Calculated properties

Formula	Symmetry	Method	Interband ε2 (3 eV)	Interband ε2 (5 eV)
Sn2NiTe2F2	P-4m2, tetragonal	DFT-r2SCAN	11	7.6